a single W-for-Co substitution 2.1 Å under the mixed Al–Co termination of CoAl(110) was studied in rev-vdW-DF2, where its perpendicular height of tungsten measured from the outermost atoms of the clean surface equals -1.68 angstrom, its off-center displacement of W equals 0.46 angstrom, its d_min(W–Co) equals 2.36 angstrom, its d_min(W–Al) equals 2.62 angstrom, its QTAIM charge of W equals -1.01 e and its maximum host-atom displacement equals 0.50 angstrom.

Within rev-vdW-DF2, W in place of one N atom in the top plane of the N-terminated ε-TaN(10-11) surface (W relaxes off the site) is found to have a perpendicular height of tungsten measured from the outermost atoms of the clean surface of 0.68 angstrom, an off-center displacement of W of 1.16 angstrom, a d_min(W–N) of 2.21 angstrom, a d_min(W–Ta) of 2.52 angstrom, a QTAIM charge of W of -0.32 e and a maximum host-atom displacement of 0.17 angstrom.

W in place of one Ta atom 2.2 Å below the Ta(110) surface was studied in rev-vdW-DF2, where its perpendicular height of tungsten measured from the outermost atoms of the clean surface equals -2.26 angstrom, its off-center displacement of W equals 0.02 angstrom, its d_min(W–Ta) equals 2.72 angstrom, its QTAIM charge of W equals -0.68 e and its maximum host-atom displacement equals 0.08 angstrom.

Within rev-vdW-DF2, W substituting for one Si atom in the outermost atomic layer of Si-terminated IrSi(011) (axes b < a < c) is found to have a perpendicular height of tungsten measured from the outermost atoms of the clean surface of 0.41 angstrom, an off-center displacement of W of 0.41 angstrom, a d_min(W–Ir) of 2.47 angstrom, a d_min(W–Si) of 2.79 angstrom, a QTAIM charge of W of 0.83 e and a maximum host-atom displacement of 0.11 angstrom.